We ran r²SCAN+rVV10 on the etch step (*Ge)2GeCl2 + HCl(g) → (*Ge)GeCl3 + *GeH (HCl breaking the Ge-Ge back bond; once the site has reacted with 1 HCl) on Ge(111) surface with each topmost Ge atom bonded to one H atom (lateral cell size: 1.25 nm²) and found that its Ge-Cl distance at the transition state (a bond that the reaction forms) is 2.56 Å, its Ge-H distance at the transition state (a bond that the reaction forms) is 1.83 Å, its chlorine–hydrogen separation in the transition state for the bond that breaks is 1.56 angstrom, its scissile Ge–Ge bond length in the transition-state geometry is 3.04 angstrom and its TS imaginary frequency (lower bound) is 775 cm⁻¹.